[r2SCAN] BiCuVO5 [P2_12_12_1, #19]: shear modulus of elasticity = 24 GPa, Young's modulus (Y) = 62 GPa
[PBEsol] LiNb2Zn [P4/nmm, #129]: shear modulus of elasticity = 20 GPa, Young's modulus (Y) = 54 GPa
[PBEsol] Ca2TcC2 [Pnma]: shear modulus of elasticity = 38 GPa, Young's modulus (Y) = 94 GPa
[r²SCAN+rVV10] beta-GeBr4: shear modulus of elasticity = 5 GPa, Young's modulus (Y) = 13 GPa